the gas-phase dissociative electron attachment e⁻ + Ir(allyl)(CO)2 → Ir(CO)2⁻ + allyl; r2SCAN-D4//ωB97X-D3(BJ) (remark: not checked against measurements); thermochemical threshold energy at 0 K: 1.15 eV
gas-phase ion-pair formation e⁻ + MnMe(CO)3 → Mn(CO)3⁺ + CH3⁻ + e⁻; r2SCAN-D4//ωB97X-D3(BJ) (remark: not checked against measurements; a ground state's spin is unsure); thermochemical threshold energy at 0 K: 9.57 eV
electron-induced loss of a singly charged oxygen cation from gas-phase CrO2Cl leaving neutral CrOCl and 2 free electrons; B2GP-PLYP-D3(BJ)//ωB97X-D3(BJ) (remark: not checked against measurements; the double hybrid and the other functionals disagree; spin-contaminated); thermochemical threshold energy at 0 K: 17.34 eV
gas-phase dissociative ionization e⁻ + GeMe2(iPr) → GeMe2 + iPr⁺ + 2 e⁻; ωB97M-V//ωB97X-D3(BJ) (remark: not checked against measurements; a structure keeps a stray imaginary mode); thermochemical threshold energy at 0 K: 8.94 eV
gas-phase dissociative ionization e⁻ + MoO2Et → MoO2⁺ + C2H5 + 2 e⁻; ωB97M-V//ωB97X-D3(BJ) (remark: not checked against measurements); thermochemical threshold energy at 0 K: 11.73 eV
gas-phase dissociative ionization e⁻ + GaMeEt → GaEt + CH3⁺ + 2 e⁻; B2GP-PLYP-D3(BJ)//ωB97X-D3(BJ) (remark: not checked against measurements); thermochemical threshold energy at 0 K: 11.21 eV
gas-phase dissociative electron attachment e⁻ + SbH2(tBu) → SbH(tBu)⁻ + H; ωB97M-V//ωB97X-D3(BJ) (remark: not checked against measurements); thermochemical threshold energy at 0 K: 1.58 eV
electron-induced loss of a singly charged chlorine cation from gas-phase GeCl3(OSiH3) leaving neutral GeCl2(OSiH3) and 2 free electrons; r2SCAN-D4//ωB97X-D3(BJ) (remark: not checked against measurements); thermochemical threshold energy at 0 K: 16.82 eV
dissociative attachment of a free electron to an isolated SbBr molecule to form Sb⁻ and Br; CCSD(T)//ωB97X-D3(BJ) (remark: not checked against measurements); thermochemical threshold energy at 0 K: 1.49 eV
the gas-phase dissociative ionization e⁻ + RuCp(SiH3)(CO)2 → RuCp(SiH3)(CO) + CO⁺ + 2 e⁻; PBE0-D3(BJ)//ωB97X-D3(BJ) (remark: not checked against measurements); thermochemical threshold energy at 0 K: 16.07 eV
electron-impact ion-pair formation from gas-phase TaCl2(OH) giving TaCl(OH)⁺ and Cl⁻; ωB97M-V//ωB97X-D3(BJ) (remark: not checked against measurements; a ground state's spin is unsure; spin-contaminated); thermochemical threshold energy at 0 K: 8.68 eV
electron-impact ion-pair formation from gas-phase TaOI giving TaO⁺ and I⁻; r2SCAN-D4//ωB97X-D3(BJ) (remark: not checked against measurements; a ground state's spin is unsure); thermochemical threshold energy at 0 K: 7.99 eV
gas-phase dissociative electron attachment e⁻ + SnH2(tBu) → SnH2⁻ + tBu; r2SCAN-D4//ωB97X-D3(BJ) (remark: not checked against measurements); thermochemical threshold energy at 0 K: -0.10 eV
gas-phase ion-pair formation e⁻ + Ru(EtCp)Me(CO)2 → RuMe(CO)2⁺ + EtCp⁻ + e⁻; ωB97M-V//ωB97X-D3(BJ) (remark: not checked against measurements); thermochemical threshold energy at 0 K: 9.68 eV
dissociative electron attachment to gas-phase SnBrI3 yielding Br⁻ and SnI3; r2SCAN-D4//ωB97X-D3(BJ) (remark: not checked against measurements); thermochemical threshold energy at 0 K: -0.53 eV
gas-phase dissociative electron attachment e⁻ + Rh(hfac)(CO) → Rh(CO)⁻ + hfac, hfac: hexafluoroacetylacetonato; PBE0-D3(BJ)//ωB97X-D3(BJ) (remark: not checked against measurements); thermochemical threshold energy at 0 K: 2.50 eV
gas-phase dissociative electron attachment e⁻ + GaH2(NEtMe) → GaH2⁻ + NEtMe; CCSD(T)//ωB97X-D3(BJ) (remark: not checked against measurements); thermochemical threshold energy at 0 K: 2.35 eV
the gas-phase dissociative ionization e⁻ + BeO → Be + O⁺ + 2 e⁻; B2GP-PLYP-D3(BJ)//ωB97X-D3(BJ) (remark: not checked against measurements); thermochemical threshold energy at 0 K: 18.20 eV
Br-atom loss on electron ionization of gaseous SiOBr (products: SiO⁺ + Br + 2 e⁻); PBE0-D3(BJ)//ωB97X-D3(BJ) (remark: not checked against measurements); thermochemical threshold energy at 0 K: 12.87 eV
gas-phase ion-pair formation e⁻ + Ga(NMe2)3 → Ga(NMe2)2⁺ + NMe2⁻ + e⁻; r2SCAN-D4//ωB97X-D3(BJ) (remark: not checked against measurements); thermochemical threshold energy at 0 K: 8.77 eV
electron-impact ion-pair formation from gas-phase PO(OH)2 yielding PO(OH)⁺ and OH⁻; B2GP-PLYP-D3(BJ)//ωB97X-D3(BJ) (remark: not checked against measurements); thermochemical threshold energy at 0 K: 11.54 eV
gas-phase dissociative electron attachment e⁻ + BMe2(NEt2) → BMe(NEt2)⁻ + CH3; PBE0-D3(BJ)//ωB97X-D3(BJ) (remark: not checked against measurements); thermochemical threshold energy at 0 K: 4.47 eV
electron-attachment-induced fragmentation of vapor-phase ZrClBr into ZrCl⁻ and neutral Br; B2GP-PLYP-D3(BJ)//ωB97X-D3(BJ) (remark: not checked against measurements; spin-contaminated); thermochemical threshold energy at 0 K: 3.75 eV
gas-phase dissociative electron capture by Mo(O2CH)3 to give O2CH and the rearranged Mo(O2CH)2⁻ anion; B2GP-PLYP-D3(BJ)//ωB97X-D3(BJ) (remark: not checked against measurements; a ground state's spin is unsure); thermochemical threshold energy at 0 K: 3.63 eV
the gas-phase dissociative ionization e⁻ + HfCp2H → HfCpH⁺ + Cp + 2 e⁻; r2SCAN-D4//ωB97X-D3(BJ) (remark: not checked against measurements); thermochemical threshold energy at 0 K: 10.95 eV
gas-phase dissociative ionization e⁻ + ZnCpMe → ZnCp + CH3⁺ + 2 e⁻; r2SCAN-D4//ωB97X-D3(BJ) (remark: not checked against measurements); thermochemical threshold energy at 0 K: 13.01 eV
the gas-phase dissociative electron attachment e⁻ + W(CO)4(OH2) → W(CO)4⁻ + H2O; r2SCAN-D4//ωB97X-D3(BJ) (remark: not checked against measurements); thermochemical threshold energy at 0 K: -0.98 eV
the gas-phase dissociative electron attachment e⁻ + C2HCl3 → CCl2CCl + H⁻, parent molecule: trichloroethylene; PBE0-D3(BJ)//ωB97X-D3(BJ) (remark: not checked against measurements); thermochemical threshold energy at 0 K: 3.95 eV
dissociative electron attachment to gas-phase NbF5(PH3) yielding F⁻ and NbF4(PH3); r2SCAN-D4//ωB97X-D3(BJ) (remark: not checked against measurements); thermochemical threshold energy at 0 K: 2.24 eV
gas-phase dissociative ionization e⁻ + SiF3(OEt) → SiF2(OEt)⁺ + F + 2 e⁻; CCSD(T)//ωB97X-D3(BJ) (remark: not checked against measurements); thermochemical threshold energy at 0 K: 14.78 eV
gas-phase dissociative electron attachment e⁻ + SnCl3(OiPr) → SnCl2(OiPr)⁻ + Cl; B2GP-PLYP-D3(BJ)//ωB97X-D3(BJ) (remark: not checked against measurements); thermochemical threshold energy at 0 K: -0.31 eV
gas-phase dissociative ionization e⁻ + GeH2(NMe2) → GeH2 + NMe2⁺ + 2 e⁻; ωB97M-V//ωB97X-D3(BJ) (remark: not checked against measurements; a ground state's spin is unsure; the ion is taken intact, though it has a lower isomer); thermochemical threshold energy at 0 K: 10.83 eV